Relaxed structures from a DFT study of these cases:
- an O vacancy with added H near the interface of monoclinic HfO2(001) on amorphous SiO2
- an O vacancy near the interface of monoclinic HfO2(001) on amorphous SiO2

They can include metastable forms and reference structures, such as a clean host or a free molecule. Learned potentials proposed many of the starting structures, and made any amorphous part.

A periodic cell (HHf50O177Si39, charge -1), relaxed in r2SCAN:
267
Lattice="11.4649 0 0 0.1224 11.5557 0 0 0 26.6217" pbc="T T T"
O 0.553 4.095 0.049
O 10.507 1.851 0.103
O 2.898 8.66 0.084
O 7.948 8.839 0.101
O 3.465 11.335 0.088
O 1.206 6.743 0.209
O 6.163 4.174 0.304
O 2.796 2.308 0.51
O 9.638 5.307 0.505
O 0.6 9.314 0.512
O 7.47 0.265 0.613
O 5.48 7.021 0.744
Hf 5.698 11.412 0.655
Hf 3.567 6.785 0.914
Hf 10.003 9.021 0.964
Hf 0.794 2.243 1.22
Hf 7.771 4.502 1.241
Hf 9.14 0.796 1.399
Hf 4.732 3.2 1.374
Hf 2.419 10.106 1.549
Hf 0.138 5.593 1.573
O 3.616 4.914 1.743
Hf 6.831 8.007 1.673
O 1.202 0.324 1.776
O 8.319 2.697 1.807
O 5.853 9.744 1.878
O 10.635 7.36 1.994
O 5.477 1.457 2.354
O 10.14 10.699 2.399
O 0.918 3.782 2.542
O 7.755 6.178 2.46
O 3.295 8.358 2.562
O 10.825 1.756 2.741
O 8.623 8.682 2.718
O 6.304 4.032 2.825
O 1.665 6.277 2.83
O 3.855 10.974 2.789
O 3.549 2.866 3.227
O 10.328 5.122 3.223
O 8.149 0.569 3.28
O 1.256 9.747 3.273
O 5.897 7.593 3.493
Hf 0.222 0.012 3.657
Hf 7.149 2.304 3.684
Hf 2.625 4.633 3.695
Hf 9.5 6.981 3.707
Hf 4.841 9.362 3.748
Hf 3.98 1.067 4.028
Hf 1.78 7.941 4.127
Hf 8.676 10.314 4.097
Hf 10.867 3.364 4.156
Hf 6.325 5.7 4.172
O 1.943 0.801 4.412
O 8.861 3.047 4.505
O 4.327 5.403 4.473
O 6.66 10.046 4.452
O 11.231 7.574 4.559
O 5.872 1.327 5.032
O 10.556 10.563 5.047
O 1.319 3.648 5.103
O 8.229 5.939 5.114
O 3.656 8.26 5.158
O 11.158 1.48 5.346
O 6.607 3.791 5.392
O 2.07 6.09 5.418
O 8.953 8.399 5.371
O 4.381 10.736 5.353
O 3.603 2.054 5.911
O 1.37 8.979 5.924
O 8.287 11.309 5.928
O 10.505 4.389 5.963
O 5.963 6.599 6.055
Hf 1.598 1.746 6.296
Hf 10.855 8.63 6.346
Hf 6.285 10.971 6.302
Hf 8.485 4.062 6.353
Hf 3.932 6.366 6.381
Hf 9.911 0.425 6.72
Hf 5.326 2.758 6.725
Hf 3.113 9.664 6.749
Hf 0.781 5.071 6.794
Hf 7.707 7.357 6.791
O 2.146 11.459 7.048
O 8.975 2.245 7.135
O 4.369 4.54 7.141
O 6.715 9.132 7.097
O 11.314 6.86 7.226
O 10.888 10.284 7.647
O 6.216 1.056 7.658
O 1.664 3.358 7.723
O 8.582 5.661 7.767
O 4.01 7.965 7.767
O 4.785 10.531 7.941
O 0.106 1.298 7.967
O 7.024 3.634 8.003
O 2.45 5.929 8.039
O 9.354 8.205 8.032
O 8.83 0.091 8.524
O 2.019 9.315 8.515
O 4.291 2.443 8.559
O 11.169 4.716 8.632
O 6.679 7.046 8.688
Hf 7.915 1.882 8.918
Hf 1.1 11.128 8.899
Hf 3.325 4.221 8.984
Hf 5.672 8.818 8.952
Hf 10.232 6.524 9.073
Hf 4.701 0.606 9.304
Hf 0.168 2.901 9.396
Hf 7.113 5.216 9.445
Hf 9.386 9.841 9.369
Hf 2.5 7.566 9.462
O 2.707 0.275 9.691
O 7.392 9.557 9.725
O 9.641 2.447 9.874
O 5.104 4.904 9.854
O 0.53 7.125 9.903
O 11.266 10.147 10.208
O 6.59 0.854 10.258
O 2.041 3.179 10.332
O 8.979 5.377 10.394
O 4.438 7.743 10.393
O 5.133 10.239 10.521
O 0.471 1.009 10.58
O 7.336 3.301 10.552
O 2.837 5.606 10.624
O 9.691 7.932 10.721
O 4.323 1.602 11.11
O 2.114 8.85 11.112
O 8.97 10.97 11.142
O 11.258 3.863 11.273
O 6.725 6.125 11.517
Hf 2.322 1.232 11.585
Hf 9.217 3.631 11.612
Hf 4.716 5.923 11.627
Hf 7.054 10.483 11.613
Hf 0.111 8.255 11.71
Hf 6.129 2.207 11.821
Hf 3.855 9.477 11.918
Hf 10.755 11.547 11.855
Hf 1.567 4.59 12.051
Hf 8.402 7.046 12.411
O 7.514 8.779 12.37
O 2.999 11.14 12.367
O 5.019 3.869 12.475
O 1.463 6.851 12.521
O 10.985 9.832 12.703
O 9.638 1.668 12.805
O 7.212 0.68 12.881
O 2.573 2.912 12.926
O 3.994 7.715 13.003
O 7.612 3.081 13.073
O 9.356 4.955 13.096
O 5.435 10.546 13.087
O 0.686 0.649 13.194
O 3.289 5.392 13.244
O 10.483 7.087 13.175
Si 4.041 3.178 13.619
Si 2.699 6.876 13.571
O 4.773 1.633 13.685
Si 8.25 1.708 13.669
O 0.474 4.789 13.661
Si 10.591 5.601 13.955
Si 5.013 0.055 14.281
O 1.567 9.786 14.263
O 8.028 6.947 14.357
Si 0.807 11.253 14.501
O 2.219 7.347 15.027
O 4.127 3.768 15.078
O 3.907 11.023 15.111
O 10.744 11.004 15.05
O 8.207 1.649 15.285
O 6.16 0.191 15.391
O 10.406 5.422 15.545
Si 1.541 8.73 15.522
O 8.869 9.124 15.574
O 1.495 0.327 15.774
Si 8.125 7.669 15.793
O 11.443 8.604 15.887
Si 10.286 9.752 16.001
Si 6.906 1.321 16.266
Si 2.878 11.013 16.349
O 6.65 7.822 16.402
O 5.998 2.639 16.499
Si 4.628 3.535 16.608
O 2.402 9.487 16.67
O 8.96 6.889 16.967
Si 10.22 5.889 17.091
O 3.415 2.698 17.271
O 4.843 4.92 17.334
O 10.234 10.294 17.505
O 0.074 6.652 17.609
O 3.369 0.116 17.672
O 7.265 0.689 17.703
O 2.609 6.128 17.882
Si 6.059 8.246 17.86
O 6.292 9.857 17.859
O 4.564 7.638 17.95
O 10.002 4.682 18.193
Si 3.05 1.566 18.338
Si 4.233 6.007 18.472
O 1.486 1.604 18.703
Si 1.261 6.37 18.685
Si 7.031 10.998 18.715
Si 10.053 10.53 19.083
O 6.885 7.71 19.167
O 8.46 10.604 19.395
O 10.699 0.337 19.476
O 4.017 1.74 19.613
Si 10.747 4.381 19.639
O 0.709 5.139 19.612
H 3.643 5.328 19.714
O 1.366 7.668 19.657
Si 0.353 1.434 19.847
Si 6.168 6.355 19.809
O 11.015 2.818 19.941
O 10.768 9.334 19.911
O 5.95 11.357 19.862
O 7.409 5.363 20.239
Si 0.754 8.877 20.484
O 1.818 10.118 20.452
Si 4.831 0.794 20.64
O 9.849 4.859 20.909
O 1.145 0.992 21.219
O 5.493 6.747 21.316
O 3.666 0.033 21.518
O 5.86 1.7 21.483
Si 8.351 5.006 21.482
Si 2.192 11.242 21.568
O 5.212 4.149 21.951
O 7.773 3.597 22.139
O 0.567 8.473 22.055
Si 6.273 2.994 22.337
Si 5.051 5.695 22.434
O 8.329 6.198 22.623
O 1.743 10.609 23.023
O 3.575 5.829 23.053
Si 0.771 9.334 23.398
O 6.014 5.844 23.749
O 6.082 2.462 23.876
Si 7.411 6.599 23.907
O 10.805 9.82 23.963
O 7.139 8.163 24.228
O 10.139 0.712 24.333
O 11.268 2.995 24.414
O 1.752 4.688 24.361
Si 3.271 5.193 24.511
O 8.3 10.413 24.497
O 3.542 1.445 24.58
O 1.354 8.404 24.592
O 10.749 5.515 24.753
Si 9.827 10.771 24.8
Si 4.834 2.44 24.875
O 4.177 3.904 24.926
Si 0.371 4.372 25.055
Si 11.109 1.623 25.201
O 8.161 6.02 25.241
Si 7.29 9.4 25.271
O 1.141 1.075 25.674
O 3.487 6.242 25.673
Si 9.687 6.215 25.744
O 5.961 10.194 25.702
Si 2.777 1.105 25.97
O 10.146 7.724 26
Si 1.398 8.226 26.187
O 5.234 1.838 26.356
O 9.988 10.775 26.423

A periodic cell (HHf50O177Si39, charge +1), relaxed in r2SCAN:
267
Lattice="11.4649 0 0 0.1224 11.5557 0 0 0 26.6217" pbc="T T T"
O 10.493 1.84 0.113
O 0.511 4.091 0.058
O 2.887 8.657 0.091
O 7.921 8.827 0.091
O 3.447 11.34 0.084
O 1.193 6.735 0.207
O 6.162 4.178 0.313
O 2.784 2.316 0.505
O 9.582 5.316 0.471
O 0.581 9.306 0.516
O 7.449 0.247 0.629
O 5.471 7.011 0.73
Hf 5.676 11.404 0.671
Hf 3.562 6.782 0.909
Hf 9.986 9.009 0.962
Hf 0.782 2.234 1.223
Hf 7.766 4.486 1.26
Hf 9.124 0.78 1.406
Hf 4.725 3.2 1.383
Hf 2.402 10.102 1.55
Hf 0.116 5.587 1.57
O 3.604 4.913 1.744
Hf 6.817 7.993 1.672
O 1.186 0.314 1.778
O 8.302 2.676 1.823
O 5.839 9.727 1.883
O 10.617 7.349 1.999
O 5.461 1.447 2.362
O 10.127 10.682 2.409
O 0.899 3.774 2.542
O 7.736 6.164 2.476
O 3.277 8.339 2.565
O 10.811 1.743 2.746
O 8.606 8.666 2.719
O 6.283 4.015 2.834
O 1.635 6.26 2.839
O 3.845 10.96 2.784
O 3.528 2.852 3.222
O 10.291 5.099 3.205
O 8.136 0.548 3.294
O 1.239 9.729 3.274
O 5.873 7.573 3.491
Hf 7.137 2.285 3.687
Hf 2.605 4.617 3.693
Hf 9.48 6.961 3.706
Hf 4.822 9.339 3.744
Hf 0.323 11.549 3.654
Hf 3.965 1.053 4.019
Hf 10.849 3.351 4.15
Hf 1.761 7.924 4.125
Hf 8.661 10.293 4.098
Hf 6.305 5.684 4.173
O 1.928 0.779 4.409
O 8.847 3.032 4.516
O 4.308 5.387 4.481
O 6.645 10.02 4.457
O 11.214 7.532 4.581
O 5.855 1.302 5.038
O 1.296 3.63 5.099
O 8.212 5.919 5.128
O 10.541 10.537 5.061
O 3.636 8.235 5.164
O 11.137 1.459 5.345
O 6.591 3.77 5.391
O 2.053 6.07 5.434
O 8.938 8.375 5.379
O 4.36 10.709 5.355
O 3.585 2.04 5.901
O 1.352 8.967 5.923
O 8.27 11.285 5.939
O 10.488 4.394 5.964
O 5.949 6.578 6.065
Hf 1.584 1.722 6.276
Hf 8.469 4.05 6.349
Hf 10.842 8.609 6.346
Hf 6.27 10.943 6.293
Hf 3.92 6.347 6.381
Hf 9.893 0.402 6.715
Hf 5.314 2.73 6.706
Hf 3.096 9.637 6.744
Hf 0.762 5.058 6.79
Hf 7.698 7.332 6.793
O 8.966 2.229 7.137
O 4.352 4.513 7.14
O 6.697 9.103 7.104
O 2.13 11.432 7.052
O 11.342 6.868 7.29
O 6.205 1.031 7.664
O 1.634 3.343 7.706
O 10.874 10.26 7.67
O 8.57 5.639 7.798
O 3.993 7.945 7.781
O 4.771 10.505 7.944
O 0.09 1.271 7.956
O 6.998 3.615 7.995
O 9.343 8.183 8.036
O 2.441 5.897 8.066
O 8.831 0.076 8.54
O 4.261 2.403 8.536
O 1.978 9.27 8.521
O 11.147 4.699 8.654
O 6.655 7.024 8.701
Hf 7.903 1.857 8.897
Hf 5.663 8.796 8.943
Hf 1.07 11.091 8.878
Hf 3.313 4.179 8.954
Hf 10.244 6.525 9.099
Hf 4.7 0.578 9.281
Hf 0.14 2.865 9.355
Hf 7.088 5.192 9.431
Hf 9.386 9.807 9.377
Hf 2.468 7.537 9.46
O 2.704 0.201 9.678
O 7.383 9.562 9.714
O 9.622 2.429 9.877
O 5.056 4.877 9.87
O 0.528 7.05 10.049
O 6.576 0.833 10.267
O 2.032 3.107 10.279
O 11.276 10.107 10.256
O 4.415 7.696 10.417
O 7.319 3.291 10.527
O 8.954 5.409 10.451
O 5.129 10.21 10.534
O 0.451 0.969 10.554
O 2.767 5.579 10.695
O 9.674 7.968 10.705
O 4.302 1.601 11.081
O 2.144 8.762 11.137
O 8.966 10.954 11.163
O 11.264 3.778 11.28
Hf 2.314 1.139 11.515
O 6.684 6.08 11.494
Hf 9.211 3.621 11.596
Hf 4.692 5.918 11.628
Hf 7.055 10.472 11.602
Hf 6.113 2.211 11.783
Hf 0.147 8.321 11.793
Hf 10.613 0.006 11.858
Hf 3.882 9.431 11.927
Hf 1.592 4.432 11.973
Hf 8.393 7.023 12.277
O 7.485 8.74 12.326
O 3.015 11.089 12.372
O 4.932 3.853 12.535
O 9.614 1.668 12.839
O 11.007 9.886 12.787
O 7.185 0.704 12.901
O 2.506 2.813 12.865
O 7.573 3.113 13.027
O 9.428 4.858 13.128
O 10.423 7.078 13.074
O 4.148 7.732 13.109
O 5.479 10.505 13.124
O 0.684 0.656 13.181
O 3.178 5.494 13.254
O 1.436 7.544 13.268
O 0.579 5.008 13.525
O 4.751 1.57 13.617
Si 3.96 3.027 13.565
Si 8.212 1.762 13.667
Si 2.827 6.993 13.724
Si 10.625 5.641 13.887
O 7.998 6.844 14.242
Si 5.054 0.047 14.273
O 1.726 9.896 14.372
Si 0.867 11.32 14.518
O 3.741 3.474 15.063
O 3.974 11.012 15.142
O 10.879 10.949 15.184
O 8.15 1.822 15.293
O 6.12 0.38 15.427
O 10.543 5.491 15.504
O 2.758 7.444 15.452
O 9.104 8.899 15.473
Si 8.157 7.569 15.649
Si 1.738 8.9 15.638
O 1.576 0.546 15.701
O 0.217 8.54 15.95
Si 10.432 9.618 16.015
O 6.7 7.967 16.218
Si 6.824 1.569 16.251
Si 2.945 11.28 16.343
O 5.937 2.966 16.398
Si 4.509 3.778 16.441
O 4.496 5.438 16.466
O 2.435 9.779 16.819
O 8.752 6.647 16.873
Si 3.61 6.727 16.884
Si 10.12 5.811 17.035
O 4.469 7.962 17.41
O 3.518 0.577 17.51
O 10.205 10.057 17.533
O 3.565 3.253 17.627
Si 6.046 8.396 17.618
O 7.106 0.952 17.719
O 11.258 6.741 17.717
O 2.395 6.319 17.826
O 6.397 9.954 17.796
O 10.002 4.559 18.096
Si 3.146 1.891 18.403
O 1.569 1.837 18.692
Si 1.028 6.474 18.71
Si 7.021 11.176 18.667
H 5.225 5.426 18.899
O 6.499 7.61 18.958
Si 10.071 10.596 19.038
O 10.843 0.374 19.211
O 8.482 10.839 19.305
O 0.678 5.128 19.533
Si 10.708 4.343 19.579
O 4.047 1.857 19.723
O 1.232 7.731 19.667
Si 0.409 1.48 19.775
Si 6.051 6.274 19.764
O 5.896 11.388 19.805
O 10.991 2.81 19.956
O 10.704 9.482 20.034
O 7.368 5.458 20.193
Si 0.689 8.956 20.546
O 1.829 10.117 20.459
Si 4.842 0.821 20.677
O 9.793 4.904 20.792
O 1.154 0.991 21.146
O 5.188 6.629 21.106
Si 8.326 5.065 21.437
O 3.669 0.044 21.519
O 5.93 1.66 21.517
Si 2.194 11.256 21.57
O 5.18 4.105 21.907
O 7.747 3.665 22.086
O 0.549 8.495 22.088
Si 6.279 2.994 22.345
Si 4.96 5.646 22.376
O 8.324 6.285 22.529
O 3.515 5.777 23.037
O 1.716 10.645 23.018
Si 0.757 9.364 23.434
O 6.008 5.925 23.576
Si 7.407 6.659 23.836
O 6.098 2.498 23.887
O 10.787 9.833 23.982
O 7.109 8.203 24.192
O 10.117 0.716 24.34
O 11.222 3 24.417
O 1.74 4.639 24.387
Si 3.244 5.176 24.527
O 8.277 10.428 24.504
O 3.549 1.462 24.581
O 1.357 8.426 24.602
O 10.746 5.529 24.74
Si 9.801 10.782 24.817
Si 4.842 2.449 24.891
O 4.202 3.922 24.919
Si 0.34 4.366 25.064
O 8.155 6.034 25.136
Si 11.088 1.627 25.208
Si 7.264 9.415 25.274
O 1.131 1.089 25.662
Si 9.659 6.222 25.712
O 3.471 6.257 25.652
O 5.933 10.2 25.705
Si 2.768 1.114 25.965
O 10.123 7.726 25.99
Si 1.387 8.222 26.197
O 5.237 1.843 26.365
O 9.966 10.774 26.437

A periodic cell (HHf50O177Si39, charge -1), relaxed in r2SCAN:
267
Lattice="11.4649 0 0 0.1224 11.5557 0 0 0 26.6217" pbc="T T T"
O 10.481 1.836 0.111
O 0.511 4.077 0.075
O 2.875 8.644 0.099
O 7.92 8.86 0.137
O 3.432 11.32 0.094
O 1.17 6.733 0.2
O 6.111 4.15 0.306
O 2.765 2.294 0.52
O 0.574 9.304 0.507
O 7.439 0.255 0.634
O 9.622 5.284 0.559
Hf 5.666 11.402 0.681
O 5.451 6.997 0.79
Hf 3.534 6.773 0.946
Hf 9.979 9.013 0.972
Hf 0.766 2.237 1.23
Hf 7.723 4.502 1.232
Hf 9.111 0.793 1.408
Hf 4.697 3.183 1.384
Hf 0.118 5.588 1.585
Hf 2.395 10.099 1.556
Hf 6.814 7.993 1.691
O 1.175 0.313 1.781
O 8.288 2.699 1.805
O 3.583 4.894 1.753
O 5.833 9.728 1.894
O 10.623 7.359 2.007
O 5.459 1.45 2.373
O 10.117 10.695 2.408
O 7.739 6.167 2.475
O 0.903 3.775 2.556
O 3.281 8.358 2.577
O 10.802 1.753 2.749
O 8.607 8.674 2.733
O 6.279 4.032 2.829
O 1.665 6.28 2.826
O 3.841 10.972 2.785
O 3.532 2.858 3.244
O 8.137 0.572 3.296
O 10.332 5.128 3.252
O 1.236 9.739 3.279
O 5.893 7.594 3.52
Hf 0.205 0.008 3.661
Hf 7.134 2.308 3.688
Hf 2.61 4.626 3.703
Hf 9.489 6.978 3.719
Hf 4.828 9.357 3.755
Hf 3.969 1.058 4.036
Hf 1.769 7.937 4.136
Hf 8.663 10.31 4.103
Hf 10.854 3.361 4.165
Hf 6.314 5.694 4.181
O 1.929 0.795 4.414
O 8.848 3.052 4.508
O 4.314 5.404 4.476
O 6.648 10.05 4.455
O 11.222 7.568 4.569
O 5.863 1.323 5.042
O 1.307 3.642 5.112
O 8.22 5.935 5.128
O 10.545 10.556 5.055
O 3.645 8.253 5.168
O 11.144 1.476 5.347
O 6.595 3.789 5.394
O 2.058 6.084 5.423
O 8.943 8.394 5.379
O 4.368 10.732 5.355
O 3.593 2.045 5.917
O 1.361 8.977 5.93
O 8.279 11.298 5.941
O 10.496 4.382 5.978
O 5.955 6.585 6.07
Hf 1.588 1.742 6.296
Hf 10.846 8.627 6.349
Hf 6.277 10.966 6.304
Hf 8.475 4.061 6.359
Hf 3.924 6.361 6.387
Hf 9.903 0.422 6.722
Hf 5.317 2.752 6.726
Hf 0.774 5.066 6.799
Hf 7.7 7.349 6.798
Hf 3.106 9.657 6.754
O 2.136 11.45 7.045
O 8.964 2.24 7.133
O 4.359 4.533 7.14
O 6.704 9.121 7.093
O 11.315 6.86 7.237
O 6.213 1.051 7.665
O 1.655 3.355 7.723
O 10.883 10.28 7.654
O 8.581 5.654 7.784
O 4.007 7.959 7.775
O 4.78 10.526 7.939
O 0.102 1.297 7.96
O 7.016 3.631 8.006
O 9.351 8.201 8.032
O 2.447 5.923 8.051
O 8.837 0.095 8.534
O 2.013 9.307 8.519
O 4.284 2.437 8.553
O 11.163 4.716 8.64
O 6.678 7.044 8.699
Hf 7.914 1.882 8.918
Hf 1.095 11.124 8.892
Hf 3.326 4.215 8.989
Hf 5.672 8.815 8.952
Hf 10.237 6.525 9.077
Hf 4.708 0.603 9.299
Hf 0.169 2.9 9.391
Hf 9.393 9.837 9.367
Hf 7.104 5.212 9.456
Hf 2.506 7.561 9.467
O 2.71 0.267 9.675
O 7.396 9.565 9.708
O 9.642 2.452 9.871
O 5.097 4.896 9.863
O 0.538 7.11 9.924
O 11.274 10.139 10.215
O 6.598 0.847 10.262
O 2.037 3.179 10.319
O 8.975 5.401 10.428
O 4.441 7.739 10.399
O 5.141 10.238 10.518
O 0.466 1.001 10.559
O 7.34 3.299 10.553
O 2.838 5.606 10.648
O 9.701 7.944 10.709
O 4.325 1.619 11.085
O 2.126 8.847 11.117
O 8.98 10.957 11.148
O 11.265 3.86 11.279
O 6.715 6.101 11.512
Hf 2.321 1.222 11.553
Hf 9.224 3.618 11.616
Hf 7.066 10.466 11.608
Hf 4.711 5.918 11.65
Hf 0.132 8.257 11.717
Hf 6.135 2.197 11.818
Hf 3.872 9.47 11.918
Hf 10.763 11.537 11.853
Hf 1.567 4.596 12.063
Hf 8.43 7.02 12.336
O 7.512 8.742 12.325
O 3.034 11.147 12.354
O 5.014 3.856 12.501
O 1.483 6.882 12.575
O 11.01 9.834 12.722
O 9.642 1.657 12.812
O 7.22 0.667 12.888
O 2.557 2.898 12.879
O 4.024 7.71 13.009
O 0.716 0.679 13.149
O 7.612 3.07 13.071
O 9.372 4.92 13.106
O 10.504 7.058 13.127
O 5.467 10.513 13.09
O 3.294 5.399 13.29
O 4.777 1.592 13.629
Si 4.016 3.113 13.589
Si 2.727 6.895 13.611
Si 8.253 1.702 13.675
O 0.487 4.79 13.677
Si 10.594 5.596 13.953
Si 5.039 0.039 14.264
O 8.13 6.93 14.294
O 1.614 9.856 14.273
Si 0.869 11.331 14.486
O 3.949 3.563 15.088
O 2.289 7.432 15.07
O 3.945 10.993 15.101
O 10.824 11.086 15.07
O 8.208 1.666 15.295
O 6.15 0.244 15.398
O 8.965 9.181 15.419
O 10.416 5.435 15.55
Si 1.595 8.821 15.544
O 1.581 0.466 15.709
Si 8.22 7.737 15.677
O 11.498 8.663 15.904
Si 10.336 9.809 15.969
O 6.726 7.968 16.185
Si 6.889 1.38 16.269
Si 2.922 11.131 16.334
O 6.015 2.739 16.459
Si 4.642 3.639 16.55
O 2.381 9.637 16.712
O 4.802 5.188 16.88
O 9.026 7.008 16.909
Si 10.231 5.944 17.08
O 3.546 2.964 17.52
O 4.512 7.801 17.461
O 10.171 10.31 17.48
O 3.46 0.317 17.591
O 0.131 6.647 17.589
Si 6.072 8.233 17.641
O 7.195 0.735 17.715
O 6.405 9.798 17.913
O 2.618 6.027 18.103
Si 4.251 6.258 18.07
O 9.967 4.773 18.213
Si 3.121 1.696 18.394
O 1.543 1.698 18.705
Si 7.036 11.023 18.73
Si 1.215 6.397 18.766
O 6.693 7.328 18.825
Si 10.062 10.593 19.058
H 6.111 4.579 19.262
O 10.765 0.381 19.395
O 8.482 10.712 19.418
O 1.356 7.738 19.648
O 4.024 1.744 19.717
Si 10.676 4.422 19.671
O 0.627 5.213 19.706
Si 5.973 6.039 19.673
Si 0.386 1.493 19.823
O 11.01 2.858 19.907
O 10.765 9.398 19.899
O 5.918 11.331 19.859
Si 0.74 8.94 20.49
O 1.817 10.163 20.462
O 7.381 5.869 20.635
Si 4.849 0.769 20.701
O 9.768 4.843 20.935
O 5.032 6.474 21.036
O 1.157 1.037 21.205
O 5.919 1.627 21.544
O 3.669 0.023 21.577
Si 8.331 5.116 21.622
Si 2.185 11.279 21.59
O 5.088 4.019 22.03
O 0.546 8.51 22.05
O 7.701 3.661 22.147
Si 6.253 2.965 22.377
Si 4.938 5.608 22.36
O 8.527 6.135 22.912
O 1.695 10.647 23.034
O 3.523 5.788 23.099
Si 0.744 9.354 23.408
O 6.024 5.897 23.555
O 6.086 2.441 23.928
Si 7.399 6.574 23.99
O 10.771 9.811 23.977
O 10.108 0.702 24.34
O 7.111 8.137 24.3
O 11.242 2.981 24.425
O 1.704 4.694 24.418
O 8.265 10.402 24.51
O 3.522 1.433 24.591
Si 3.235 5.17 24.556
O 1.338 8.418 24.592
O 10.662 5.476 24.796
Si 9.792 10.764 24.811
Si 4.816 2.422 24.899
O 4.151 3.884 24.96
Si 0.315 4.361 25.084
Si 11.082 1.608 25.21
Si 7.26 9.4 25.306
O 8.031 5.991 25.409
O 1.114 1.059 25.677
O 3.478 6.226 25.706
O 5.927 10.192 25.723
Si 9.612 6.184 25.796
Si 2.75 1.092 25.976
O 10.075 7.697 26.019
Si 1.379 8.218 26.187
O 5.199 1.811 26.38
O 9.959 10.768 26.432
